Computed values

compound, case, method, remark, "log10(k1/s⁻¹), forward step, T = 200 °C", "log10(k1/s⁻¹), forward step, T = 300 °C", "log10(k1/s⁻¹), forward step, T = 400 °C", log10 of the reverse reaction rate per site in s⁻¹ at unit coverages and 300 °C
reaction HI* → H* + I* on Ru(0001) precovered with 2.9 tmm per nm², "1.02 nm² cell, tmm: trimethylenemethane", harmonic transition-state theory on r2SCAN+rVV10//rev-vdW-DF2, the same calculation in rev-vdW-DF2 missed its lab check on clean surfaces' barriers, 10.9, 11.0, 11.1, -10.5